Simulation summary

Formula & Case & Method & P-Si bond length of the newly formed bond in the product [Å] & Cl-Si bond length of the newly formed bond in the product [Å] \\
\hline
H-terminated Si(001)-(2×1) except at the reaction site & reaction PCl3(g) → PCl2* + Cl* (dissociative adsorption) at neighbouring atoms of two dimers in one row (bare Si and bare Si), lateral cell area of 2.36 nm² & r²SCAN+rVV10 & 2.31 & 2.09 \\